Computed values

Calculations on PtSi2Y2 (P4/mbm) with r2SCAN meta-GGA yield a 4d orbital population per Y atom (occupied states) of 2.3, a DOS-weighted average of E − E_F over occupied Y 4d states of -2.35 eV, a 5d orbital population per Pt atom (occupied states) of 8.9, a DOS-weighted average of E − E_F over occupied Pt 5d states of -4.08 eV, a 3p orbital population per Si atom (occupied states) of 2.9 and a DOS-weighted average of E − E_F over occupied Si 3p states of -3.43 eV.
Calculations on Ba2RhPtIn6 (Immm) with r2SCAN meta-GGA yield a 5s orbital population per In atom (occupied states) of 1.3, a DOS-weighted average of E − E_F over occupied In 5s states of -5.97 eV, a 5p orbital population per In atom (occupied states) of 2.2 and a DOS-weighted average of E − E_F over occupied In 5p states of -2.92 eV.
Calculations on Au6SnZn (C2/m) with r2SCAN meta-GGA yield a 5d orbital population per Au atom (occupied states) of 9.7, a DOS-weighted average of E − E_F over occupied Au 5d states of -4.48 eV, a 3d orbital population per Zn atom (occupied states) of 10, a DOS-weighted average of E − E_F over occupied Zn 3d states of -7.57 eV, a 5s orbital population per Sn atom (occupied states) of 1.7 and a DOS-weighted average of E − E_F over occupied Sn 5s states of -7.15 eV.
Calculations on GaPt5Ti6 (C2/m) with r2SCAN meta-GGA yield a 4p orbital population per Ga atom (occupied states) of 2.7 and a DOS-weighted average of E − E_F over occupied Ga 4p states of -3.27 eV.
With r2SCAN meta-GGA, we obtain for Co3SiU2 (P63/mmc) a 3p orbital population per Si atom (occupied states) of 2.7 and a DOS-weighted average of E − E_F over occupied Si 3p states of -3.86 eV.
Calculations on BiCa2FeO6 (C2/m) with r²SCAN+U yield a 6s orbital population per Bi atom (occupied states) of 0.9, a centroid of the occupied Bi 6s PDOS (E_VBM = 0) of -9.36 eV, a 6p orbital population per Bi atom (occupied states) of 1.1, a centroid of the occupied Bi 6p PDOS (E_VBM = 0) of -4.52 eV, a 3d orbital population per Fe atom (occupied states) of 5.6 and a centroid of the occupied Fe 3d PDOS (E_VBM = 0) of -5.80 eV.
With r2SCAN meta-GGA, we obtain for Pd3Pt2Rh2 (P-1) a 4d orbital population per Rh atom (occupied states) of 8.1, a DOS-weighted average of E − E_F over occupied Rh 4d states of -2.61 eV, a 4d orbital population per Pd atom (occupied states) of 9.2, a DOS-weighted average of E − E_F over occupied Pd 4d states of -2.94 eV, a 5d orbital population per Pt atom (occupied states) of 8.9 and a DOS-weighted average of E − E_F over occupied Pt 5d states of -3.33 eV.
Calculations on C5H9AuBr3N (Pnma) with r²SCAN+rVV10 yield a 2p orbital population per N atom (occupied states) of 3.3, a centroid of the occupied N 2p PDOS (E_VBM = 0) of -5.39 eV, a 1s orbital population per H atom (occupied states) of 0.7, a centroid of the occupied H 1s PDOS (E_VBM = 0) of -4.92 eV, a 5d orbital population per Au atom (occupied states) of 9.1 and a centroid of the occupied Au 5d PDOS (E_VBM = 0) of -4.11 eV.
Calculations on AgGaSeTe (I212121) with r²SCAN+rVV10 yield a 4d orbital population per Ag atom (occupied states) of 9.9, a centroid of the occupied Ag 4d PDOS (E_VBM = 0) of -3.60 eV, a 4s orbital population per Ga atom (occupied states) of 1.1, a centroid of the occupied Ga 4s PDOS (E_VBM = 0) of -7.33 eV, a 4p orbital population per Ga atom (occupied states) of 1.8 and a 5s orbital population per Te atom (occupied states) of 1.7.
Calculations on BiPd2Y2 (P4/mbm) with r2SCAN meta-GGA yield a 4d orbital population per Y atom (occupied states) of 2.0, a DOS-weighted average of E − E_F over occupied Y 4d states of -2.56 eV, a 4d orbital population per Pd atom (occupied states) of 9.3, a DOS-weighted average of E − E_F over occupied Pd 4d states of -3.34 eV, a 6s orbital population per Bi atom (occupied states) of 1.7 and a DOS-weighted average of E − E_F over occupied Bi 6s states of -11.44 eV.
Calculations on CuAg4Zn5 (P4/mmm) with r2SCAN meta-GGA yield a 3d orbital population per Cu atom (occupied states) of 9.8, a DOS-weighted average of E − E_F over occupied Cu 3d states of -3.42 eV, a 4d orbital population per Ag atom (occupied states) of 9.9, a DOS-weighted average of E − E_F over occupied Ag 4d states of -5.42 eV, a 3d orbital population per Zn atom (occupied states) of 10 and a DOS-weighted average of E − E_F over occupied Zn 3d states of -7.83 eV.
With r2SCAN meta-GGA, we obtain for Rb3Na2NpO6 (C2/m) a 4p orbital population per Rb atom (occupied states) of 5.9, a centroid of the occupied Rb 4p PDOS (E_VBM = 0) of -9.95 eV, a 6d orbital population per Np atom (occupied states) of 1.8, a centroid of the occupied Np 6d PDOS (E_VBM = 0) of -2.65 eV, a 5f orbital population per Np atom (occupied states) of 3.5 and a centroid of the occupied Np 5f PDOS (E_VBM = 0) of -1.60 eV.
With r²SCAN+U, we obtain for MoO6V3 (R3) a 3d orbital population per V atom (occupied states) of 3.1, a centroid of the occupied V 3d PDOS (E_VBM = 0) of -2.53 eV, a 4d orbital population per Mo atom (occupied states) of 4.1, a centroid of the occupied Mo 4d PDOS (E_VBM = 0) of -3.45 eV, a 2p orbital population per O atom (occupied states) of 5.0 and a centroid of the occupied O 2p PDOS (E_VBM = 0) of -4.73 eV.
Calculations on SrC2 (Immm) with r2SCAN meta-GGA yield a 2p orbital population per C atom (occupied states) of 3.3 and a centroid of the occupied C 2p PDOS (E_VBM = 0) of -1.59 eV.
Calculations on Cl6CuPb2 (P21/c) with r²SCAN+U+rVV10 yield a 6s orbital population per Pb atom (occupied states) of 2.0, a centroid of the occupied Pb 6s PDOS (E_VBM = 0) of -5.82 eV, a 6p orbital population per Pb atom (occupied states) of 1.2, a 3d orbital population per Cu atom (occupied states) of 9.3, a centroid of the occupied Cu 3d PDOS (E_VBM = 0) of -3.37 eV and a 3p orbital population per Cl atom (occupied states) of 5.5.
With r2SCAN meta-GGA, we obtain for Li2O15U3V2 (I41/amd) a 6d orbital population per U atom (occupied states) of 1.6, a centroid of the occupied U 6d PDOS (E_VBM = 0) of -2.98 eV, a 5f orbital population per U atom (occupied states) of 2.6, a centroid of the occupied U 5f PDOS (E_VBM = 0) of -1.58 eV, a 3d orbital population per V atom (occupied states) of 2.9 and a centroid of the occupied V 3d PDOS (E_VBM = 0) of -3.15 eV.